[PBEsol] TiPtSi [P63mc]: bulk modulus = 177 GPa
[PET-OMat-S+D3(BJ) (machine-learned potential)] Rb2PdH6 [No. 225]: bulk modulus = 16 GPa